According to r2SCAN, Zn incorporated on the As sublattice (9-fold site) in As4CaPd6 (P-6m2) (substitution level 1/12) has a DOS within ~0.4 eV of EF of 0.455 states/eV per atom.

According to HSEsol, Pb incorporated on the Sn sublattice (site 2 of 3) in CaNb6Sn6 (P6/mmm) (substitution level 1/18) has a DOS within ~0.4 eV of EF of 0.348 states/eV per atom.

At the HSE06 level, Fe incorporated on the Mo sublattice (next to 4 Se and 2 Te) in MoSe3TaTe (Pmm2) (x_Fe = 12.5%) (remark: doubtful: the cells may be in different spin or electronic states, so their differences needn't come from the stated change) shows a DOS within ~0.4 eV of EF of 0.200 states/eV per atom.

At the AM05 level, Hf2PdAg3 (P4mm) shows a DOS within ~0.4 eV of EF of 0.415 states/eV per atom.

At the r²SCAN+SOC level, Ba2O6TaTi (Fm-3m) (remark: doubtful) shows a DOS within ~0.4 eV of EF of 0.232 states/eV per atom.

According to PBEsol, Ni incorporated on the Cu sublattice in CuHf4Zn (P4/mmm) (substitution level 1/4) has a DOS within ~0.4 eV of EF of 0.685 states/eV per atom.

According to HSE06+D3(BJ), La substituting for Hf (site 1 of 2) in Hf2ZrTaS8 (P2/m) (1 in 4) has a DOS within ~0.4 eV of EF of 0.197 states/eV per atom.

At the HSE06 level, a neutral Hf-on-Ga antisite defect in GaHf4In (P4/mcc) (supercell of 24 atoms) shows a DOS within ~0.4 eV of EF of 0.554 states/eV per atom.